DFT results

With DFT-r2SCAN, we obtain for ReIn6O12 [R-3] a quadrupole coupling size (Re) of 1102 MHz and a highest NQR line (Re) of 331 MHz. Calculations on Ga2Ca3Si3O12 garnet with DFT-r2SCAN yield a quadrupole coupling size (Ga) of 10.9 MHz, a highest NQR line (Ga) of 5.45 MHz, a field gradient Vzz (Si) of -1.48 ×10²¹ V/m², a field gradient's asymmetry (Si) of 0.00, a field gradient Vzz (O) of 7.55 ×10²¹ V/m² and a field gradient's asymmetry (O) of 0.47. Calculations on Ga2InSr2 [P4/mbm] with DFT-r2SCAN yield a quadrupole coupling size (In) of 94.1 MHz, a highest NQR line (In) of 15.7 MHz, a field gradient Vzz (Ga) of 6.52 ×10²¹ V/m², a field gradient's asymmetry (Ga) of 0.84, a quadrupole coupling size (Ga) of 27.0 MHz and a highest NQR line (Ga) of 15.0 MHz. With DFT-r2SCAN, we obtain for Bi2LaO4Se [P4/mmm] a quadrupole coupling size (Bi) of 191 MHz, a highest NQR line (Bi) of 31.9 MHz, a field gradient Vzz (O) of 7.82 ×10²¹ V/m², a field gradient's asymmetry (O) of 0.97, a quadrupole coupling size (O) of 4.84 MHz and a highest NQR line (O) of 1.29 MHz. Calculations on AlNSBr3 [P21/c] with r2SCAN+rVV10 yield a quadrupole coupling size (N) of 2.67 MHz, a highest NQR line (N) of 2.10 MHz, a field gradient Vzz (S) of 20.3 ×10²¹ V/m², a field gradient's asymmetry (S) of 0.84, a quadrupole coupling size (S) of 34.0 MHz and a highest NQR line (S) of 18.9 MHz. With DFT-r2SCAN, we obtain for TaVPt6 [P4/mmm] a quadrupole coupling size (V) of 2.19 MHz and a highest NQR line (V) of 0.469 MHz. With DFT-r2SCAN, we obtain for CrNiP2 [Pmc21] a quadrupole coupling size (Ni) of 3.16 MHz and a highest NQR line (Ni) of 1.63 MHz. Calculations on MnNbTi3 [C2/m] with DFT-r2SCAN yield a quadrupole coupling size (Mn) of 12.5 MHz and a highest NQR line (Mn) of 3.71 MHz. With DFT-r2SCAN, we obtain for MoMgN2 [P6_3/mmc] a quadrupole coupling size (Mo) of 2.38 MHz, a highest NQR line (Mo) of 0.713 MHz, a field gradient Vzz (N) of -1.90 ×10²¹ V/m², a field gradient's asymmetry (N) of 0.00, a quadrupole coupling size (N) of 0.937 MHz and a highest NQR line (N) of 0.703 MHz. With r2SCAN+U, we obtain for Nb2CoSr3O9 [C2/m] a quadrupole coupling size (Nb) of 8.31 MHz and a highest NQR line (Nb) of 1.37 MHz. Calculations on Zn3Pd4Ni [P4/mmm] with DFT-r2SCAN yield a quadrupole coupling size (Pd) of 21.6 MHz and a highest NQR line (Pd) of 5.99 MHz. With r2SCAN+rVV10, we obtain for C14H15BrO4S [P-1] a quadrupole coupling size (Br) of 547 MHz and a highest NQR line (Br) of 274 MHz.